Computed values

Within r2SCAN meta-GGA, B_Al–S_N in wurtzite AlN (space group P6_3mc) (charge -1, Cs symmetry, atom: the defect's B, with 3 N and 2 Al as neighbours) is found to have an on-site IFC along the stiffest principal axis (rest of the lattice fixed) of 19.0 eV/Å², an on-site IFC (intermediate axis, other atoms fixed) of 14.3 eV/Å² and a self-force constant along the softest principal axis with the rest of the lattice frozen of 12.5 eV/Å². Within r2SCAN meta-GGA, Li_Zn–H_i in zinc-blende ZnSe (charge 0, C3v symmetry, atom: the defect's Li, with 1 H and 3 Se as neighbours) (remark: the cell may be too small) is found to have an on-site IFC along the stiffest principal axis (rest of the lattice fixed) of 5.10 eV/Å², an on-site IFC (intermediate axis, other atoms fixed) of 5.08 eV/Å² and a self-force constant along the softest principal axis with the rest of the lattice frozen of 0.56 eV/Å². Within r2SCAN meta-GGA, N_O–Sn_Hf in baddeleyite-type HfO2 (charge +2, at a 3-fold site of O, C1 symmetry, atom: the defect's N, with 1 O and 2 Hf as neighbours) is found to have an on-site IFC along the stiffest principal axis (rest of the lattice fixed) of 30.6 eV/Å², an on-site IFC (intermediate axis, other atoms fixed) of 17.7 eV/Å² and a self-force constant along the softest principal axis with the rest of the lattice frozen of 6.32 eV/Å². Within r2SCAN meta-GGA, B_Ga–N_i in hexagonal GaN (charge +2, Cs symmetry, atom: the defect's B, with 3 N as neighbours) is found to have an on-site IFC along the stiffest principal axis (rest of the lattice fixed) of 43.1 eV/Å², an on-site IFC (intermediate axis, other atoms fixed) of 36.3 eV/Å² and a self-force constant along the softest principal axis with the rest of the lattice frozen of 16.6 eV/Å².